Within r2SCAN, InAgSbS4 [Imma] is found to have an elastic constant (C44) of 29.5 GPa, an elastic constant (C55) of 20.5 GPa and an elastic constant (C66) of 9.6 GPa. Within r2SCAN, InLa2NaS5 [Cmc21] is found to have an energy above hull of 38 meV/atom, a cohesive energy of 4.75 eV/atom and a density of 4.57 g/cm³. La2SeF4 [R-3m] was studied in r²SCAN with spin–orbit coupling, where its valence spin splitting equals 0.00 meV, its valence spin splitting coefficient α equals 0.00 eV Å, its conduction spin splitting equals 0.00 meV and its conduction spin splitting coefficient α equals 0.00 eV Å. Ga5Au2Mg5 [C2/m] was studied in r2SCAN, where its nearest neighbours (Ga–Ga) equals 2.50 Å, its nearest neighbours (Au–Ga) equals 2.55 Å, its nearest neighbours (Mg–Ga) equals 2.81 Å and its nearest neighbours (Mg–Au) equals 2.84 Å. TaFeCaO5 [C2/c] was studied in r²SCAN+U, where its electron mass (along [101]) equals 3.3 m_e, its electron mass (at 5° from [10−1]) equals 11 m_e and its electron mass (along b) equals 15 m_e. Zn9Ni2La3 [Immm] was studied in r2SCAN, where its interband ε2 (3 eV) equals 11 and its interband ε2 (5 eV) equals 6.9. Within r2SCAN, Fe5Y2C4 [Fmmm] is found to have a nearest neighbours (Fe–C) of 1.94 Å and a nearest neighbours (Y–C) of 2.64 Å. Within r2SCAN, Tl2TiW3O12 [C2] is found to have a formation energy of -2.31 eV per atom.